DFT results

## ZrSiO4 (I41/amd), F on O's site next to P on Si's site, charge -1, spin 1/2, about C1 symmetry, nucleus: Zr with 7 O at 2.14 to 2.33 Å and 1 F at 2.18 Å, with the most spin
PBEsol on HSE06 geometries results
remark: hardly checked against measurements for such a metal; this charge is never the stable one; much of the isotropic part may be the PAW potential's error; the isotropic part is numerically unsure by about 3 MHz; the orbital term is left out, and may be large; the isotropic part lacks core polarization
⁹¹Zr Fermi contact term A_iso: 41.7 MHz

## monoclinic ZrO2 (P21/c), Ca on Zr's site next to interstitial H, charge 0, spin 1/2, about C1 symmetry, nucleus: Zr with 7 O at 2.09 to 2.17 Å, 2.09 Å from the atom with the most spin
DD-PBE0 on HSE06 geometries results
remark: this charge is never the stable one; the isotropic part is numerically unsure by about 3 MHz; the isotropic part lacks core polarization
⁹¹Zr Fermi contact term A_iso: 12.2 MHz